{"compound": "orthorhombic tantalum(V) oxide(010) surface", "space_group": "Pmmn, #59", "system": "13.0 Å slab", "method": "HSE06@PBE", "electron affinity [eV]": 3.93, "observed": "Ta2O5 (phase not stated): electron affinity = 3.3 eV"}
{"compound": "Ga₂Y", "system": "(112̄0) surface slab, thickness ≈ 13 Å", "method": "GGA-PBE", "DOS within ~0.2 eV of EF [states/eV per atom]": 0.633}